Simulation summary

crystal & symmetry & case & functional & remark & result \\
\hline
Zn$_2$AlSbTe$_2$ & Cc, monoclinic & - & r2SCAN+rVV10 & - & formation energy -0.42 eV per atom \\
ilmenite-type LiAsO$_3$ & - & - & r2SCAN+rVV10, averaged at 300 K & - & mean hole mass 4.73 mₑ \\
SrGa$_2$O$_4$ & I$\bar{4}$, tetragonal & - & r2SCAN & - & bulk modulus 62 GPa \\
In$_{17}$PaMo$_2$TcO$_{36}$ & P1, triclinic & - & r2SCAN & the magnetic order is undecided & largest atomic moment 1.66 μB; magnetisation 0.05 T; lead of parallel spins over the best other order 0.0 meV per magnetic atom \\
MgCd$_2$BeS$_4$ & C222$_1$, orthorhombic & point defect Cl$_{S}$ & the study of a defect in HSE06 (with r2SCAN's lattice and size correction) & - & defect's acceptor level by HSE06, above the valence-band top 2.78 eV; defect's deepest level by HSE06, from the nearer band edge 0.54 eV; Cl's donor level below the conduction-band bottom, by HSE06 0.54 eV \\
Nd$_5$Zn$_4$I & P4/mmm, tetragonal & - & r2SCAN+rVV10 & - & density 7.15 g/cm³; energy above competing phases 61 meV/atom; states at Fermi level 0.80 per eV per atom \\
KNaSr$_8$Sn$_2$Se$_6$S$_2$ & Pmmn, orthorhombic & - & r2SCAN & - & formation energy -1.93 eV per atom \\
Mg$_5$Zn$_{11}$O(OH)$_{15}$F$_{15}$ & P1, triclinic & - & r2SCAN & - & formation energy -2.03 eV per atom \\
MgZnAl2As2Te2 & P-421m & (110) surface & r2SCAN & - & surface energy 0.55 J/m² \\
YBiO$_4$ & I4$_1$/amd, tetragonal & - & r2SCAN & - & formation energy -2.07 eV per atom \\
SiC & Pnma, orthorhombic & gap: HSE06, wavelength: 589, thickness: 500 & r2SCAN with independent particles and HSE06's gap, where absorption reaches 1 per μm & 1.49 eV above the gap & photon energy at which absorption reaches 1 per μm 4.83 eV \\
TaNi$_2$Pd & P2$_1$/m, monoclinic & reaction: uptake_O2 & the RPA on a reaction (on r2SCAN's orbitals, with some energies from r2SCAN) & from its rivals & energy given off on taking up O2 by the RPA 7.66 eV per molecule \\
FeGaO$_3$ & P2$_1$/m, monoclinic & - & r2SCAN+U & - & formation energy -1.91 eV per atom \\
Y2Be2O5 & C2/c & - & HSE06 & - & theoretical least direct gap 6.00 eV \\
PbSiC2 & Pna21 & - & HSE06 & - & theoretical band gap 2.40 eV \\
La$_{47}$Ni$_{15}$InN & Cm, monoclinic & - & r2SCAN & the magnetic order is undecided & magnetic moment 0.03 μB per atom \\
Y$_{11}$ThTa$_3$TcO$_{28}$ & P2, monoclinic & - & r2SCAN & - & formation energy -3.63 eV per atom \\
Y$_7$TiGeW$_7$O$_{32}$ & P1, triclinic & - & r2SCAN+U & - & formation energy -2.85 eV per atom \\
La$_2$Sc$_2$O & P4/mmm, tetragonal & - & r2SCAN & - & elongation of the equilibrium shape 1.05; flatness of the equilibrium shape 1; share of the equilibrium shape on its main form of face 29 %; mean surface energy of the equilibrium shape 1.18 J/m²; formation energy of a 5 nm particle -1.060 eV per atom; sphericity of the equilibrium shape 0.95 \\
BeGa2SiN4 & Pc & - & HSE06 & - & theoretical band gap 5.02 eV \\
MnIrTe & F$\bar{4}$3m, cubic & - & r2SCAN & - & energy above competing phases 185 meV/atom \\
Ni$_5$AlP & P4/mmm, tetragonal & - & r2SCAN & - & bulk modulus 199 GPa \\
OsTeS & Pbca, orthorhombic & - & HSE06 & - & theoretical band gap 0.87 eV \\
ordered In$_{0.5}$Al$_{1.5}$O$_3$ & R3, rhombohedral & - & r2SCAN & - & volume 9.4 Å³ per atom \\
NaCu4Cd2ZnGa4 & P4/mbm & (101) surface & r2SCAN & - & work function 4.08 eV \\
MgSnSe$_2$ & Pnma, orthorhombic & point defect Sb$_{Se}$ & r2SCAN+rVV10, against HSE06's band edges & - & defect's donor level, below the conduction-band bottom 1.82 eV; Sb's acceptor level above the valence-band top 0.78 eV; defect's deepest level, from the nearer band edge 0.78 eV \\
Ni$_6$TiO$_8$ & Cmcm, orthorhombic & - & HSE06 & - & formation energy -1.80 eV per atom \\
NiRu$_2$Os$_7$Cu$_6$Zn$_2$H$_2$ & P3m1, trigonal & - & r2SCAN & - & volume 12.1 Å³ per atom \\
ordered Sn$_{0.0625}$Ge$_{0.5625}$Si$_{0.375}$ (110) & F$\bar{4}$3m, cubic & - & r2SCAN & - & surface energy 1.36 J/m² \\
Ba$_2$Gd$_5$Sb$_5$Te$_2$ (001) & I4/mmm, tetragonal & - & r2SCAN & - & work function 2.46 eV \\
ZnBe$_4$Se$_5$ (21$\bar{1}$) & C2, monoclinic & - & r2SCAN+rVV10 & - & surface energy 0.66 J/m² \\
HfV$_6$O$_{17}$ & C2, monoclinic & - & HSE06 & - & magnetic moment 0.00 μB per atom \\